amorphous Si43Te57 oxide by r2SCAN with HSE06's shift (remark: a learned potential made the glass) -> calculated Tauc band gap 3.90 eV, n (λ = 633 nm) 1.899
amorphous Hf$_{0.8}$Al$_{0.2}$O$_{1.267}$N$_{0.422}$ by r2SCAN with HSE06's shift (remark: a learned potential made the glass) -> calculated Tauc band gap 4.05 eV, n (λ = 633 nm) 2.203
amorphous Si$_{0.75}$Al$_{0.19}$B$_{0.06}$O$_{1.318}$N$_{0.372}$ by r2SCAN with HSE06's shift (remark: a learned potential made the glass) -> calculated Tauc band gap 5.82 eV, n (λ = 633 nm) 1.604
amorphous (ZrO$_2$)$_{0.723}$(TiO$_2$)$_{0.138}$(Al$_2$O$_3$)$_{0.064}$(HfO$_2$)$_{0.074}$ by r2SCAN with HSE06's shift (remark: a learned potential made the glass) -> calculated Tauc band gap 4.43 eV, n (λ = 633 nm) 2.181
amorphous (In$_2$O$_3$)$_{0.27}$(SnO$_2$)$_{0.34}$(Al$_2$O$_3$)$_{0.149}$(SiO$_2$)$_{0.241}$ by r2SCAN with HSE06's shift (remark: a learned potential made the glass) -> calculated Tauc band gap 3.09 eV, n (λ = 633 nm) 1.880
amorphous Si79B21 oxynitride with 47% N by r2SCAN with HSE06's shift (remark: a learned potential made the glass) -> calculated Tauc band gap 4.98 eV, n (λ = 633 nm) 1.735
amorphous Al$_{0.39}$La$_{0.33}$Hf$_{0.21}$Si$_{0.07}$O$_{1.036}$N$_{0.403}$ by r2SCAN with HSE06's shift (remark: a learned potential made the glass) -> calculated Tauc band gap 3.99 eV, n (λ = 633 nm) 2.059
amorphous (In$_2$O$_3$)$_{0.852}$(WO$_3$)$_{0.148}$ by r2SCAN with HSE06's shift (remark: a learned potential made the glass) -> calculated Tauc band gap 2.60 eV, n (λ = 633 nm) 2.150
amorphous (Ta$_2$O$_5$)$_{0.94}$(Al$_2$O$_3$)$_{0.06}$ by r2SCAN with HSE06's shift (remark: a learned potential made the glass) -> calculated Tauc band gap 4.70 eV, n (λ = 633 nm) 2.096
amorphous (BaO)$_{0.573}$(Nb$_2$O$_5$)$_{0.28}$(La$_2$O$_3$)$_{0.053}$(SiO$_2$)$_{0.093}$ by r2SCAN with HSE06's shift (remark: a learned potential made the glass) -> calculated Tauc band gap 4.92 eV, n (λ = 633 nm) 1.898
amorphous Si79Zr21 oxynitride with 77% N by r2SCAN with HSE06's shift (remark: a learned potential made the glass) -> calculated Tauc band gap 3.63 eV, n (λ = 633 nm) 2.118
amorphous (SnO$_2$)$_{0.718}$(Ga$_2$O$_3$)$_{0.147}$(In$_2$O$_3$)$_{0.135}$ by r2SCAN with HSE06's shift (remark: a learned potential made the glass) -> calculated Tauc band gap 2.36 eV, n (λ = 633 nm) 2.034